Computed values

Within r²SCAN+rVV10, polar orthorhombic ZrO2 (space group 29) with cation-site Gd at 6.25% and compensating O vacancies on 1.56% of the O sublattice (clamped to the polar phase's (001) plane at -3% biaxial strain, in its own lowest orientation, one quasi-random Zr30Gd2O63 cell) is found to have a volume per cation site of 33.77 Å3 and a mean in-plane stress (tensile positive) of -5.8 GPa.

Within rev-vdW-DF2, SiCl2I2 adsorbed on Si-terminated hexagonal MoSi2(10-11) is found to have a change in zero-point energy upon adsorption of 0.02 eV, a sum of net atomic Bader charges over the adsorbate of 0.01 e, a ΔΦ_ads at an area of 1.07 nm² per adsorbate of -0.16 eV and a harmonic ν_max of the adsorbate of 567 cm-1.

Within r²SCAN+rVV10, an O atom (in CH3Cl3MoO; bonded to C and Mo) of the adsorbed product of the step O-MoCl4* + MeOH → O-MoCl3(OMe)* + HCl (earlier: MoCl5 binds at O-H and loses Cl as HCl) on α-cristobalite SiO2(101) with 4.9 Q³ silanols/nm² (coverage 0.61 per nm²) (remark: the product may have lower forms) is found to have a bond length d(O-C) of 1.40 Å, a bond length d(O-Mo) of 1.81 Å and a height above the topmost non-hydrogen atom of the adsorbate-free surface of 2.4 Å.

An interstitial H atom in Ti2AlN (P63/mmc) (most stable site without zero-point energy, H next to 1 Al and 3 Ti, H taken from H2 gas) was studied in r2SCAN (remark: not checked against measurements), where its heat of solution without zero-point correction equals 0.02 eV.

An Ir-for-Ga substitution in IGZO (P2/m) (Ga and Zn ordered in rows, charge +1, spin 1/2, about Cs symmetry, nucleus: O with 1 Ga at 1.89 Å, 1 Ir at 1.94 Å and 1 Zn at 2.06 Å, 1.94 Å from the atom with the most spin, mean of 2 alike) was studied in HSE06, where its isotropic ¹⁷O hyperfine constant A_iso equals -45.1 MHz, its uniaxial hyperfine constant b of the oxygen-17 nucleus (A∥ = a + 2b) equals -14.7 MHz, its nuclear quadrupole coupling constant of ¹⁷O equals 7.94 MHz, its asymmetry of the EFG tensor equals 0.37, its net unpaired spin inside the atomic Voronoi polyhedron equals 0.086 electrons and its net s-electron spin within the atom's projector augmented-wave sphere equals 0.005 electrons.

A surface Si atom (bonded to 3 Si, and to S of the adsorbate; 0.2 Å below the adsorbate-free surface's top heavy atom) beside reacted H2S (split into SH (on Si) and H (on Si)) on clean Si(100)-p(2×2) surface with asymmetric dimers (coverage 0.85 per nm²) was studied in r²SCAN+rVV10 (remark: other products may be lower), where its shortest Si–Si bond length equals 2.36 Å, its longest Si–Si bond equals 2.44 Å and its length of the Si-S bond to the adsorbed species equals 2.16 Å.

Within LAK on r²SCAN geometries, a Ga atom (neighbours O at 1.86, 1.86, 1.86 and 2.02 Å; nearest metal Zn at 2.75 Å; 1.96 Å from the defect) at an O vacancy (charge +1; the missing O was bonded to 3 Ga and 1 Zn; nearest metals Ga at 1.7 Å, Ga at 2.0 Å, Ga at 2.4 Å, Zn at 2.6 Å and Ga at 3.6 Å) in amorphous In-Ga-Zn oxide (In:Ga:Zn = 1:4:1) (remark: not checked against measurements; a learned potential made the glass; the isotropic part lacks core polarization; this form is never the stable one in HSE06) is found to have a ⁶⁹Ga Fermi-contact hyperfine constant of 284 MHz, a smallest-magnitude principal value of the ⁶⁹Ga hyperfine tensor of 260 MHz, a principal value of A(⁶⁹Ga) with the second-largest magnitude of 263 MHz and a largest-magnitude ⁶⁹Ga A-tensor principal component of 330 MHz.

Within HSE06 on r²SCAN+rVV10 geometries, La-doped wurtzite GaN with La on 8.33% of cation sites ((0001) film at -2% biaxial strain, one quasi-random Ga44La4N48 cell) (remark: this method missed its lab check) is found to have a calculated band gap (counting any defect levels) of 2.9 eV.